First-principles data

Within r²SCAN, SiGe (F-43m) with P on 3.7% of the Si sites (8.7×10²⁰ cm⁻³) (ordered alloy, periodic array of neutral dopants, at the undoped r2SCAN lattice, no spin-orbit coupling) (remark: the same calculation in HSE06 missed its lab check) is found to have a calculated Δ(EC − EV) of the pristine host with the same density n of jellium-compensated electrons of -0.010 eV, an optical mass m_opt with the donors replaced by host atoms and jellium at the same free-electron count of 0.376 mₑ and an unscreened free-carrier plasma energy of the undoped crystal with as many electrons and a uniform neutralising background of 1.78 eV.